First-principles data

Calculations on Cs2RbKCl3F in #6 with DFT-HSE06 yield a computed band gap of 6.18 eV.